Simulation summary

We ran r²SCAN+rVV10 on a full inhibitor layer of aniline (bound by aniline + OH* → C6H6N* + H2O) on amorphous MoO3 with 4.1 OH per nm² (a model of molybdenum's native oxide) (1.46 nm² cell, 2.7 molecules per nm²) (remark: one patch of a glass that a learned potential made; this layer may not form) and found that its mean N–Mo bond distance between adsorbate and surface is 2.06 Å, its mean Bader charge of the largest adsorbed fragment of a molecule is -0.24 e and its change in the cell's dipole moment from the uninhibited surface (positive if its positive end points outward) is 1.10 e Å.